Simulation summary

Calculations on a-GaGeSe (atomic ratio Ga:Ge:Se = 17:33:50) with r2SCAN with HSE06's shift (remark: a learned potential made the glass; this method failed a lab check: Tauc gap, between like materials) yield a calculated Tauc gap of 0.950 eV. Calculations on a-Si–Ba–O (27 at.% Si, 9.5 at.% Ba and 63.5 at.% O) with r2SCAN with HSE06's shift (remark: a learned potential made the glass) yield a calculated Tauc gap of 6.320 eV and a refractive index at 633 nm of 1.583. With r2SCAN with HSE06's shift, we obtain for a-Si–Mg–O–N (35 at.% Si, 8.8 at.% Mg, 11.2 at.% O and 45 at.% N) (remark: a learned potential made the glass) a calculated Tauc gap of 4.866 eV and a refractive index at 633 nm of 1.939. Calculations on a-Ti–Nb–Hf–O (20.6 at.% Ti, 7.1 at.% Nb, 4.5 at.% Hf and 67.8 at.% O) with r2SCAN with HSE06's shift (remark: a learned potential made the glass) yield a calculated Tauc gap of 4.129 eV and a refractive index at 633 nm of 2.331.